Calculated properties

Sn2GeC (space group C2/m); PET-OMAD-S (machine-learned potential) (remark: doubtful: the cell and its end members may not have kept one structure); ΔH_mix relative to SnGe (C2/m) and SnC (C2/m): 142.9 meV per atom
Ag2PbBr4 (space group C2/m); SG4 (remark: doubtful: it includes the strain energy of another functional's geometry); heat of formation: -0.6 eV per atom